Simulation summary

At the WC level, YC [Cmcm] (keeping the YB lattice) shows an average DOS within approximately ±0.2 eV of the Fermi level of 0.505 states/eV per atom and a ⟨v_F⟩ of 4.511 10⁵ m/s. At the vdW-DF3-opt1 level, Au4CuBi4 [I-42m] (pressurized to 6 GPa) shows an average DOS within approximately ±0.2 eV of the Fermi level of 0.446 states/eV per atom. According to DFT (PBEsol), SrIr2O6 [P-31m] (uniaxially strained by +0.75% along [0001]) has an average DOS within approximately ±0.2 eV of the Fermi level of 0.814 states/eV per atom, a near-E_F spin polarization of 15.36 % and a maximum local spin moment of 0.386 μB. According to r2SCAN meta-GGA, CeIrSn3 [I4mm] (on the lattice of CeIrGe3) has an average DOS within approximately ±0.2 eV of the Fermi level of 1.311 states/eV per atom, a near-E_F spin polarization of 70.97 % and a maximum local spin moment of 0.618 μB. According to DFT (PBEsol), GaAlNAs [Pmm2] has an average DOS within approximately ±0.2 eV of the Fermi level of 0.169 states/eV per atom and a ⟨v_F⟩ of 4.762 10⁵ m/s. At the DFT-LDA level, SnSi2 [P6_422] (remark: doubtful) shows an average DOS within approximately ±0.2 eV of the Fermi level of 0.536 states/eV per atom. According to HISS, Sr5Ag [P4/mmm] has an average DOS within approximately ±0.2 eV of the Fermi level of 0.964 states/eV per atom. According to optB86b-vdW, SrPd5Ge2 [Immm] has an average DOS within approximately ±0.2 eV of the Fermi level of 0.429 states/eV per atom. According to optB86b-vdW, RuZrNbN2 [R3m] (under uniaxial strain of -3% in the [0001] direction, other dimensions fixed) has an average DOS within approximately ±0.2 eV of the Fermi level of 0.594 states/eV per atom. At the N12 level, Na2Sc2SbCl5 [I4/mmm] (pressurized to 1 GPa) shows an average DOS within approximately ±0.2 eV of the Fermi level of 0.365 states/eV per atom. At the TM level, FeCoZn [P6_3/mmc] (keeping the FeCoSi lattice) shows an average DOS within approximately ±0.2 eV of the Fermi level of 0.820 states/eV per atom, a near-E_F spin polarization of -49.17 % and a maximum local spin moment of 2.491 μB. At the DFT (PBEsol) level, delta′-Ti2N ((110) biaxial strain, ε = +1.5%) shows an average DOS within approximately ±0.2 eV of the Fermi level of 0.410 states/eV per atom, an E_strain of 4.908 meV per atom and an average of the two in-plane principal stresses (tension taken as positive) of 4.346 GPa. At the DFT (PBEsol) level, Ti3IrN [Pm-3m] shows an average DOS within approximately ±0.2 eV of the Fermi level of 0.788 states/eV per atom, a Voigt–Reuss–Hill shear modulus of 95.43 GPa, a Young's modulus (Voigt–Reuss–Hill average) of 251.3 GPa, a C11 of 412.3 GPa, a C12 of 136.6 GPa and a C44 of 74.31 GPa. At the MS2 level, Ni2AuAl [F-43m] (keeping the Ni2AuSn lattice) shows an average DOS within approximately ±0.2 eV of the Fermi level of 0.782 states/eV per atom, a ⟨v_F⟩ of 4.107 10⁵ m/s, a near-E_F spin polarization of -36.55 % and a maximum local spin moment of 0.564 μB. According to DFT (PBEsol), Sn2Mn3S3Se2 [R3m] (keeping the Sn2Cd3S3Se2 lattice) has an average DOS within approximately ±0.2 eV of the Fermi level of 0.333 states/eV per atom, a near-E_F spin polarization of -20.22 % and a maximum local spin moment of 4.341 μB. At the r2SCAN meta-GGA level, YS [P6_3/mmc] (hexagonal wurtzite as starting point) shows an average DOS within approximately ±0.2 eV of the Fermi level of 0.722 states/eV per atom, a ⟨v_F⟩ of 4.595 10⁵ m/s and a total energy with respect to the NaCl-type structure of 254.0 meV per atom.